First-principles data

| Compound | Symmetry | Case | Method | Result |
|---|---|---|---|---|
| ScAgF$_{4}$ | P4/mmm | - | r²SCAN+D3(BJ)-ATM | formation energy -3.17 eV/atom |
| Al$_{3}$BN$_{2}$P$_{2}$ | P-4m2 | +0.8% isotropic strain within the (001) plane | r²SCAN | wavenumber of the lowest-lying optical phonon at the Brillouin zone centre (negative if imaginary) 186.6 cm^-1 |
| Heusler TiCu$_{2}$Al | - | biaxially strained by +1.6% in the (001) plane, cell otherwise fixed | r²SCAN | avg. NN distance r$_{NN}$ 2.617 angstrom; shortest Ti–neighbor distance in the first coordination shell 2.617 angstrom; first-shell Ti bond distance (max.) 2.617 angstrom |
| LiVTe$_{2}$ | P6$_{3}$/mmc | -1% isotropic strain within the (0001) plane | PBEsol | wavenumber of the lowest-lying optical phonon at the Brillouin zone centre (negative if imaginary) 34.78 cm^-1 |